Q: What does r²SCAN+rVV10 give for the reaction O-H* + Sn(OMe)4 → O-Sn(OMe)3* + MeOH (first ligand exchange) on β-Ga2O3(010), hydroxylated, terminal OH 5.8 nm⁻², bridging OH 5.8 nm⁻² (1.37 nm² simulation cell)?
A: The length of the new Sn-O bond in the product is 2.13 Å.